DFT results

Calculations on an Al atom (bonded to 3 O at 1.73 to 1.78 Å and 1 N at 1.84 Å; bonded to the added N; 3.0 Å into the amorphous Al2O3 from the electrode's outer plane) at N on O's site (1.2 Å outside the electrode's outer plane) in a stack of amorphous Al<sub>2</sub>O<sub>3</sub> film with W(110) top and bottom electrodes and 6.2 × 10¹⁴ cm⁻² of extra oxygen with DFT-r2SCAN (remark: one small model of the interface; the stack has a lower, rebuilt form) yield a Bader charge of Al (ground state) of 2.56 e and a gain of electrons on the atom with a core hole (in the bands within about 1 eV of the Fermi level) of 0.02.
With r2SCAN on r2SCAN+rVV10 geometries, we obtain for an Al atom (in C6H18AlN3; bonded to 3 N, and to Ge of the surface) of reacted Al(NMe2)3 (inserted into a surface Ge-Si bond) on dimerized (100) surface of Si<sub>0.5</sub>Ge<sub>0.5</sub> with (2×1) periodicity and one hydrogen atom adsorbed on each dimer atom (coverage 0.82 per nm²) (remark: one random arrangement of the alloy; other products may be lower) a Bader charge of Al (ground state) of 2.31 e, a Bader charge of Al (with the core hole, counting its charge) of 2.07 e and an adsorbate's gain of Bader electrons with the core hole (which overstates the charge transfer) of 0.81.
With r2SCAN on r2SCAN+rVV10 geometries, we obtain for a surface Al atom (bonded to 6 Ni and 2 Al, and to Cl of the adsorbate; 0.1 Å above the adsorbate-free surface's top heavy atom) beside intact adsorbed WOCl4 on clean NiAl(110) slab (coverage 1.08 per nm²) (remark: partly dissociated, with a bond stretched by over 18%) a Bader charge of Al (ground state) of 1.80 e and a Bader charge of Al (with the core hole, counting its charge) of 0.41 e.
Calculations on cleavage through a sheet of Al on Ru sites in the (0001) plane of Ru (space group P6<sub>3</sub>/mmc) (5.26 Al per nm² or 1 per 3 primitive cells of the plane, neutral cell, cut between atomic planes 2.13 Å apart, with Al in the crystal before cleaving) with DFT-r2SCAN yield a Bader charge of Al of 1.97 e, a shortest Al-Ru distance of 2.676 Å and an expansion normal to the sheet of 0.06 Å.